First-principles data

In_P near the interface of pseudomorphic In0.5Ga0.5As on InP(001) (2.1 Å deep in InP, measured from interface 1, 4-fold coordinated by In) was studied in HSE06 hybrid DFT (remark: one site in one model; shallow levels aren't counted), where its stable charge with the Fermi level at the VBM of In0.5Ga0.5As equals 1 e and its stable charge with the Fermi level at the CBM of In0.5Ga0.5As equals -1 e.